Simulation summary

Within BEEF-vdW on rescaled rev-vdW-DF2 geometries, magnesium replacing one tantalum atom 0.9 Å below the nitrogen-terminated (10-11) face of ε-phase TaN (remark: the same calculation in rev-vdW-DF2 missed its lab check on pure metals) is found to have a substitution energy (Mg taken from solid Mg, Ta returned to solid Ta) of 0.66 eV and a segregation energy (from the like site 3.3 Å deep, negative if this site is favored) of -1.16 eV.
Within r2SCAN+rVV10 on rescaled rev-vdW-DF2 geometries, Ir_Ti defect at a depth of 4.5 Å in Si-terminated C49-TiSi2(021) (axes a < c < b) (remark: the same calculation in rev-vdW-DF2 missed its lab check on pure metals; the real surface would probably be partly covered by its own adatoms) is found to have a substitution energy (Ir taken from solid Ir, Ti returned to solid Ti) of 2.33 eV.
one Zr-for-Si substitution 4.2 Å deep in TaSi2(10-12) with Si termination was studied in rev-vdW-DF2 (remark: this method missed its lab check on pure metals), where its substitution energy (Zr taken from solid Zr, Si returned to solid Si) equals 1.72 eV.
Mg in place of one Si atom 4.5 Å below the Mo/Si-terminated tetragonal MoSi2(110) surface was studied in rev-vdW-DF2 (remark: this method missed its lab check on pure metals), where its substitution energy (Mg taken from solid Mg, Si returned to solid Si) equals 1.45 eV.
substitutional Hf replacing one Ti atom at a depth of 2.2 Å beneath the TiN(100) surface was studied in r2SCAN+rVV10 on rescaled rev-vdW-DF2 geometries (remark: the same calculation in rev-vdW-DF2 missed its lab check on pure metals), where its substitution energy (Hf taken from solid Hf, Ti returned to solid Ti) equals 0.46 eV and its segregation energy (from the like site 4.2 Å deep, negative if this site is favored) equals 0.25 eV.
substitutional Ru at the Si site 5.4 Å below the Sc-terminated ScSi(010) surface (axes c < a < b) was studied in RPBE on rescaled rev-vdW-DF2 geometries (remark: the same calculation in rev-vdW-DF2 missed its lab check on pure metals; run without spin, though it may be magnetic), where its substitution energy (Ru taken from solid Ru, Si returned to solid Si) equals 1.20 eV.
Within RPBE on rescaled rev-vdW-DF2 geometries, a substitutional hydrogen impurity on a host site 3.9 Å below the stepped (10-15) face of ruthenium (H sits at the side of the vacancy, whose formation is included) (remark: the same calculation in rev-vdW-DF2 missed its lab check on pure metals) is found to have a substitution energy (H taken from gaseous ½ H2, Ru returned to solid Ru) of 2.46 eV.
Within RPBE on rescaled rev-vdW-DF2 geometries, a single Sb-for-Ru substitution 2.1 Å under the mixed Al–Ru termination of RuAl(110) (remark: the same calculation in rev-vdW-DF2 missed its lab check on pure metals) is found to have a substitution energy (Sb taken from gaseous SbH3 minus 3/2 H2, Ru returned to solid Ru) of 0.19 eV and a segregation energy (from the like site 4.2 Å deep, negative if this site is favored) of -0.56 eV.